Simulation summary

Ba2Ag3ZnAl4 (P-4m2, no. 115), neutral Zn vacancy defect (Vac_{Zn}), 40-atom cell, from the pure elements / r²SCAN+SOC / formation energy 1.1 eV
RuZn4 (110) (I4/m, no. 87), 8.8 Å film / DFT-PBEsol / surface energy 1.2 J/m²
SrCaU2O8 (P2/m), neutral U vacancy (site 1 of 2), 24-atom cell / optPBE-vdW / net spin moment of the cell 2 μB / largest spin moment on one atom 0.702 μB
LaRhGa (P-62m), (10-10) surface, 18.4 Å film / MS-PBEl / work function 2.4 eV